Ti at the coincidence interface of Ru(0001) with two sheets of graphene, substituting on the most open Ru site, one solute atom per 0.82 nm², matched at 13:16 surface cells, rotated by 13.9°, graphene strained by -1% and -1%
functional: r2SCAN+rVV10
remark: not checked against measurements; an idealized interface, with no sites tried inside the graphene
segregation energy relative to a substitutional site in bulk Ru (negative = favorable segregation): -0.96 eV

Cl solute at the coincidence interface between Ru(0001) and Ti(0001), solute coverage 1 atom per 1.01 nm², 16:13 coincidence cell, 13.9° rotation, Ti strained 2.2% and 2.2%
functional: GGA-PBEsol
remark: not checked against measurements; an idealized interface, with no sites tried inside the Ti; a lower structure may exist; a lower, rearranged form isn't counted
energy change on moving the solute from a substitutional site in bulk Ru to the most stable segregation site: -1.81 eV

Re segregant at the Ti-terminated Ru(0001)/TiN(111) coincidence interface, 1 solute per 1.01 nm², 16:13 surface unit cell match, twist angle 13.9°, TiN strain 0.3% and 0.3%
functional: RPBE
remark: not checked against measurements; an idealized interface, with no sites tried inside the TiN
energy change on moving the solute from a substitutional site in bulk Ru to the most stable segregation site: -0.05 eV

platinum segregated at the Ru(0001)∥O-terminated α-quartz SiO2(0001) coincidence interface, 1 solute per 0.82 nm², 13:4 surface unit cell match, twist angle 13.9°, SiO2 strain -0.9% and -0.9%
functional: r²SCAN
remark: not checked against measurements; an idealized interface, with no sites tried inside the SiO2
energy change on moving the solute from a substitutional site in bulk Ru to the most stable segregation site: -0.26 eV

Ar at the (10-11)[1-210] symmetric tilt grain boundary in hcp Ru, one solute atom per 0.66 nm²
functional: r²SCAN
remark: this method missed its lab check
energy change on moving the solute from a substitutional site in bulk Ru to the most stable segregation site: -0.96 eV

Zr at the coincidence interface of Ru(0001) with bcc Ta(110), substitution at the Ru site under greatest compression, one solute per 0.76 nm², 6:5 surface-cell ratio, relative rotation 19.5°, Ta under 0.2% and -1.8% strain
functional: r²SCAN
remark: not checked against measurements; an idealized interface, with no sites tried inside the Ta
segregation energy relative to a substitutional site in bulk Ru (negative = favorable segregation): -0.02 eV

Mg at the coincidence-site interface formed by Ru(0001) and 3C-SiC(111) with Si termination, on the most open Ru position, 1 solute per 0.76 nm², 4:3 surface-cell ratio, 30° in-plane rotation, SiC under 1.4% and 1.4% strain
functional: r²SCAN
remark: not checked against measurements; an idealized interface, with no sites tried inside the SiC
segregation energy relative to a substitutional site in bulk Ru (negative = favorable segregation): -1.19 eV

Al-segregated Ru(0001)/TaN(0001) coincidence interface, with TaN in the WC prototype and N-terminated, on the most open Ru position, 1 solute per 1.01 nm², 16:13 surface-cell ratio, 13.9° in-plane rotation, TaN under 2.2% and 2.2% strain
functional: r²SCAN
remark: not checked against measurements; an idealized interface, with no sites tried inside the TaN
segregation energy relative to a substitutional site in bulk Ru (negative = favorable segregation): -0.28 eV